Computed values

transition-state theory on HSE06-D3(BJ)//r²SCAN+rVV10 run on 4H-SiC(0001) that is otherwise covered with H, reaction SiH2(g) + CH3* → CH2(SiH3)* (insertion in a surface bond) at a surface Si atom, neighbouring Si atom carrying H, lateral cell area 0.98 nm² (remark: not checked against measurements; a structure isn't fully relaxed) finished: log10 of the number of barrier crossings per second per free site from the gas at 1 Torr, 1100 °C = 0.9, log10 of the number of barrier crossings per second per free site from the gas at 1 Torr, 1350 °C = 1.2, log10 of the number of barrier crossings per second per free site from the gas at 1 Torr, 1600 °C = 1.5
r²SCAN run on Cu self-diffusion along the Σ11 (113)[1-10] symmetric tilt grain boundary in fcc Cu (remark: this method missed its lab check) finished: E_vf of Cu = 1.00 eV, E_f(Cu_i) = 2.01 eV
r²SCAN + T-matrix and Boltzmann transport run on Si-I, Cr interstitial (Cr_i), charge state +1, 5 unpaired electrons, free-carrier scattering neglected, defect concentration 1 × 10²⁰ cm⁻³ (remark: this method missed its lab check on dopants that give free carriers; leaves out scattering by the defect's spin or reorientation) finished: relative decrease in lattice thermal conductivity κ_L at 300 K = 47 %, Δ(1/κ) at 300 K = 5.5 m K/kW
RPBE ΔSCF on r²SCAN+rVV10 geometries run on pristine NiAl (110) facet, surface Ni atom (bonded to H, 6 Al and 4 Ni, and to 2 B of the adsorbate; level with the adsorbate-free surface's top heavy atom) beside reacted B2H6 (split into B2H5 (on Al and Ni) and H (on Ni)), surface coverage 1.08 nm⁻² (remark: its lab check passed, but had no case like this; other products may be lower) finished: Fermi-referenced Ni 2p3/2 XPS binding energy calibrated to a single measured peak = 853.25 eV, ΔBE(Ni 2p3/2) vs. the substrate peak = 0.38 eV
rev-vdW-DF2//r²SCAN+rVV10 run on α-AlF3(01-12) with one extra AlF3 formula unit, reaction Al(NH3)2* + 3 F* → AlF3(NH3)2(g) at the added Al atom (originally bonded to 5 F), lateral cell area of 1.92 nm² (remark: not checked against measurements; a state may be metastable) finished: ΔE_des of the etch product = 3.15 eV
ωB97X-D3(BJ) run on first-order saddle point on the gas-phase protolysis pathway from NbCl5 + CH3OH to Nb(CH3O)Cl4 + HCl, reaction path with spin multiplicity 1 finished: imaginary frequency ν‡ (absolute value) = 758 1/cm, Hirshfeld partial charge summed over the first reactant's atoms = -0.03 e
RPBE ΔSCF on r²SCAN+rVV10 geometries run on bare CoSi2(111), ending in a Si-Co-Si trilayer, surface Co atom (bonded to 7 Si, and to Si of the adsorbate; 0.5 Å below the adsorbate-free surface's top heavy atom) beside reacted SiH3(NMe2) (split into C2H8NSi (on Co and Si) and H (on Co and Si)), coverage 0.91 per nm² (remark: its lab check passed, but had no case like this; other products may be lower) finished: ΔBE(Co 2p3/2) vs. the substrate peak = 0.20 eV
transition-state theory on optB88-vdW//r²SCAN+rVV10 run on amorphous SiO2 with 4.1 OH/nm², RuO4 adsorbed on a full inhibitor layer of butylphosphonic acid (bound by BuPO3H2 + OH* → PC4H10O3* + H2O; 3.4 per nm²), less one molecule per cell,, lateral cell area: 1.45 nm² (remark: not checked against measurements; one patch of a glass that a learned potential made; the slab has a lower form; with estimated vibrations) finished: Arrhenius activation energy of molecular desorption at 250 °C = 0.67 eV, log10 of the rate constant for non-dissociative desorption in s⁻¹ at 150 °C = 7.4, log10 of the rate constant for non-dissociative desorption in s⁻¹ at 250 °C = 8.9, log10 of the rate constant for non-dissociative desorption in s⁻¹ at 350 °C = 10.0